Computed values

tetragonal Ba4SnBr10 (I4/m, #87) | PET-MAD-S 1.6 (machine-learned potential) | bulk modulus B: 29 GPa
cubic Cu7Pb (Fm-3m, #225) | SevenNet-0 (machine-learned potential) | bulk modulus B: 104 GPa
rhombohedral RaPtCl6 (R-3m, #166) | GGA-PBEsol | bulk modulus B: 24 GPa
trigonal Pb3Nb2TiO9 (P-3m1, #164), lattice parameters set to Ba3Nb2TiO9 values | MACE-MPA-0 (machine-learned potential) | bulk modulus B: 139 GPa